Computed values

formula & symmetry & case & measured & functional & remark & transverse speed of sound in a polycrystal [km/s] & elastic Debye temperature [K] \\
\hline
calcium yttrium selenide CaYSe$_2$ & Fd-3m & - & - & PET-OMat-S (machine-learned potential) & - & 2.693 & 304.6 \\
Y$_2$CoPd$_3$ intermetallic & R-3m & - & - & PBEsol & - & 2.375 & 306.8 \\
ordered AgGaS$_{0.5}$Te$_{1.5}$ & P1 & P1 order with 58% unlike pairs & - & PET-OMAD-S (machine-learned potential) & - & 1.625 & 179.9 \\
Ag$_2$CoAl$_3$ intermetallic & P4/mmm & - & - & r2SCAN & - & 2.583 & 354.0 \\
AgCuGa$_2$Te$_3$Se & Pc & - & - & PBEsol & - & 1.844 & 205.3 \\
copper manganese titanium sulfide Cu$_2$MnTiS$_4$ & Fmm2 & - & - & r2SCAN & - & 2.317 & 290.6 \\
manganese(II) sulfide (MnS) & I-4m2 & - & MnS (NaCl type, Fm-3m): Debye temperature 419 K (from elastic constants) & PBEsol & - & 1.930 & 242.3 \\
strontium copper manganese germanide SrCuMnGe$_2$ & F222 & F222 order & - & PET-OMat-S (machine-learned potential) & not the ground state & 2.554 & 313.0 \\
CaCu$_2$SiSe$_3$Te & Amm2 & Cm order with 41% unlike pairs & - & PET-MAD-S 1.6 (machine-learned potential) & - & 1.931 & 223.2 \\
FeCo$_2$Pt$_5$ intermetallic & Imma & - & - & EAM (force field) & - & 2.013 & 284.4 \\
MoAu$_2$ intermetallic & Immm & - & - & PBEsol & - & 1.804 & 239.8 \\
Y$_2$Ag$_2$MgGa$_2$ intermetallic & P-1 & P-1 order & - & PET-OMat-S (machine-learned potential) & - & 2.143 & 257.6 \\
Sr$_2$NiO$_3$Br & P4/nmm & on the lattice of Sr2NiO3Cl & - & r2SCAN & - & 3.011 & 401.6 \\
Al$_3$P$_2$As & P3m1 & - & - & PBEsol & - & 3.919 & 469.0 \\
molybdenum cobalt silicide MoCoSi & P4/nmm & - & - & HSE06 & - & 4.245 & 608.6 \\
Cu$_2$HgGeSe$_3$Te & Ama2 & - & - & PET-MAD-S 1.6 (machine-learned potential) & - & 1.821 & 208.9 \\
YAgAl intermetallic & C2/m & - & - & r2SCAN & - & 2.693 & 321.1 \\
lithium samarium sulfide LiSmS$_2$ & Fd-3m & - & - & MACE-MPA-0 (machine-learned potential) & - & 2.169 & 257.9 \\
indium sulfide In$_3$S$_4$ & C2/m & - & - & PBEsol & - & 2.200 & 258.6 \\
lutetium monogermanide (LuGe) & Cmcm & - & - & HSE06 & - & 2.467 & 293.4 \\
PtGeS & Pca2$_1$ & - & - & r2SCAN & - & 2.986 & 383.3 \\
lutetium niobium oxide Lu$_3$NbO$_7$ & Cmcm & - & - & PBEsol & - & 3.163 & 453.4 \\
CsAlTe2 & C2/c & - & - & r2SCAN & - & 1.187 & 113.2 \\
CrPd$_5$Cu$_2$ intermetallic & I4/mmm & - & - & r2SCAN & not the ground state & 2.273 & 315.9 \\